Computed values

Calculations on the La-Ru-Ga compound LaRuGa₃ [Pm3̄m] with r2SCAN yield a μ_Ru of 0.07 μB. Calculations on Eu1 Rb1 S4 Si1 [P2₁2₁2₁] with r²SCAN+rVV10 yield a μ_Eu of 6.34 μB. Calculations on V2MnCoIr2Al2 [P-4m2] with r2SCAN yield a μ_V of 0.95 μB, a μ_Mn of -2.96 μB and a μ_Co of 1.58 μB. Calculations on Na₃YNp₂Se₆ (sodium yttrium neptunium selenide) [C2/m] with r²SCAN+rVV10 yield a μ_Np of 3.73 μB. Calculations on Eu2 Mg1 O7 Si2 [P4̄2₁m] with r2SCAN yield a μ_Eu of 6.78 μB. Calculations on Y2ScMg [P4mm] with r2SCAN yield a μ_Sc of 0.43 μB. With r²SCAN+U, we obtain for Rb₂LiPuF₆ (rubidium lithium plutonium fluoride) [Fm3̄m] a μ_Pu of 4.35 μB. Calculations on InCrSe2 [R3m] with r2SCAN yield a μ_Cr of 3.00 μB. With r2SCAN, we obtain for the Zr-Mn-Rh compound Zr₄Mn₃Rh [Pmmm] a μ_Rh of 0.23 μB. With r2SCAN, we obtain for the Y-In compound Y₂In [Pnma] a μ_In of -0.03 μB. Calculations on Na₃Pu₂VSe₆ (sodium plutonium vanadium selenide) [C2/m] with r2SCAN yield a μ_Pu of 4.67 μB and a μ_V of 2.33 μB. Calculations on the V-Mo-Co compound V₂MoCo₉ [R3m] with r2SCAN yield a μ_Mo of -0.41 μB. With r2SCAN, we obtain for YTi6Ge4 [R-3m] a μ_Ti of 0.80 μB. With r²SCAN+U, we obtain for CrRhO₄ (chromium rhodium oxide) [P2₁/c] a μ_Cr of 1.94 μB and a μ_Rh of -0.49 μB. With r²SCAN+rVV10, we obtain for KAc₂US₆ (potassium actinium uranium sulfide) [R3] a μ_U of 1.19 μB. With r2SCAN, we obtain for CeBiNpN₂ (cerium bismuth neptunium nitride) [I4mm] a μ_Ce of 0.25 μB, a μ_Bi of -0.07 μB, a μ_Np of 2.46 μB and a μ_N of -0.12 μB. Calculations on the Co-Pd-Au compound CoPd₉Au₂ [P4/mmm] with r2SCAN yield a μ_Co of 2.35 μB. Calculations on Na6TiCl8 [R-3m] with r²SCAN+U yield a μ_Ti of 1.59 μB. Calculations on CaMg₁₄CrO₁₆ (calcium magnesium chromium oxide) [Pmmm] with r²SCAN+U yield a μ_Cr of 3.17 μB. Calculations on Fe1 O24 P6 Sb2 V3 [P1] with r²SCAN+U yield a μ_Fe of 3.93 μB. With r2SCAN, we obtain for Li₃MnV₂S₆ (lithium manganese vanadium sulfide) [C2/m] a μ_Mn of 3.74 μB and a μ_V of 1.76 μB. Calculations on Br1 Ce1 I2 [P2₁/m] with r²SCAN+U yield a μ_Ce of 1.01 μB. Calculations on the Fe-Rh-Pt compound Fe₂Rh₃Pt₃ [Pmmm] with r2SCAN yield a μ_Fe of 3.47 μB. Calculations on Sr8NiZn2 [C2/m] with r²SCAN+rVV10 yield a μ_Ni of -0.06 μB and a μ_Zn of 0.05 μB.